compound, case, functional, remark, result
"hydroxylated ZrO2(-111) in the monoclinic phase, with 4.5 bridging OH/nm²", "reaction [C4H10O3P]H* + HfCl4 → [C4H10O3P]HfCl3* + HCl at a full inhibitor layer of butylphosphonic acid (bound by BuPO3H2 + OH* → PC4H10O3* + H2O; 4.5 per nm²), 10 Pa gas pressure, 1.33 nm² cell", transition-state theory on ωB97M-V//r2SCAN+rVV10, not checked against measurements; an unconfirmed saddle; the reference layer relaxed to a lower form; with estimated vibrations, Arrhenius activation energy of the reaction from the adsorbed state at 250 °C 1.64 eV; log10(k/s⁻¹) from the adsorbed state at 250 °C -2.7; log10 of the probability of reaction per gas-surface collision at 250 °C -4.8
gaseous SiMe2(NEt2)⁺, "singlet, cation of: (diethylamido)dimethylsilicon", ωB97X-D3(BJ), -, centre-to-ligand Si–C distance 1.831 Å; Si-N internuclear distance 1.646 Å; bond angle ∠(C–Si–C) 121 deg; smallest C–Si–N bond angle 119 deg; largest angle subtended at Si by C and N 120 deg